First-principles data

[r2SCAN+D4] NbSiTe (space group P4/nmm): average volume per atom = 21 A^3/atom
[DFT (r2SCAN)] BeB2CN4 (space group I-42m): average volume per atom = 6 A^3/atom
[DFT (r2SCAN)] CuAu-ordered Ga0.5Al0.5N: average volume per atom = 11 A^3/atom
[DFT (r2SCAN)] Y6ScS8 (space group Fm-3m): average volume per atom = 22 A^3/atom
[hybrid DFT (HSE06)] 2H-LiTaSe2 (space group P63/mmc): average volume per atom = 18 A^3/atom
[DFT (r2SCAN)] CsCuPSe3 (space group P21/c): average volume per atom = 29 A^3/atom
[DFT (r2SCAN)] Bi3SbAs2 (space group Cm): average volume per atom = 30 A^3/atom
[r2SCAN+rVV10] Ba3NTe (space group P63/mmc): average volume per atom = 31 A^3/atom
[DFT (r2SCAN)] Cu2GeSb (space group P-6m2): average volume per atom = 17 A^3/atom
[DFT (r2SCAN)] Fe5Co24 (space group I-43m): average volume per atom = 11 A^3/atom
[DFT (r2SCAN)] Mo3Si4 (space group I4/mmm): average volume per atom = 14 A^3/atom
[DFT (r2SCAN)] V2Mo2C3 (space group C2/m): average volume per atom = 11 A^3/atom